compound & symmetry & case & method & result \\
\hline
LaPt5Ge2 & Immm & (110) surface & the study of adsorption in BEEF-vdW (on RPBE's structures) & spread of the adsorption energy of CO over BEEF-vdW's ensemble 0.24 eV \\
SnMn3C & Pm-3m & - & r²SCAN & volume 13.8 Å³/atom \\
Ti5N2 & C2/c & - & r²SCAN & magnetic moment 0.00 μB/atom \\
Sr2TaO3N & Immm & - & HSE06 & calculated least direct gap 1.82 eV; calculated band gap with spin-orbit coupling 1.80 eV \\